First-principles data

ωB97M-V/SMD//B3LYP-D4 with 12 explicit outer waters predicts that [Fe(C2H4NO2)2(H2O)2](aq) (octahedral, quintet, ligand bound by 2 amine N and 2 carboxyl O; ligand, in any protonation state: glycinate) (remark: a structure keeps a stray imaginary mode) has a total IAO charge of the explicit outer hydration shell of -0.11 e.

DFT-HSE06 gives Cu on Si's site in 3C-SiC [F-43m] (3C polytype, charge 0, spin 3/2, about Td symmetry, nucleus: Si with 4 C at 1.89 Å, 5.34 Å from the atom with the most spin, mean of 12 alike) (remark: the isotropic part lacks core polarization) a Fermi-contact hyperfine coupling a for silicon-29 of 0.85 MHz and a ²⁹Si dipolar hyperfine coupling T (A∥ = a_iso + 2T) of -0.12 MHz.

DFT-r2SCAN gives PtAl2 [Fm-3m] (fluorite-type structure, in biaxial tension in (110), equal strains in the plane, free along its normal) (remark: not checked against measurements; approximate; only a few wavevectors were tested) a true stress at the onset of the first instability (soft phonon mode) of 4.80 GPa and a nominal biaxial strain at the first lattice instability of 3.6 %.

r2SCAN+rVV10 predicts that O2 adsorbed on bare Ru(10-10) (coverage 1.09 per nm², intact) (remark: this method missed its lab check; at best metastable, as a reacted form is lower in r2SCAN+rVV10) has an adsorbate binding energy Eb (more negative = stronger binding) of -2.13 eV.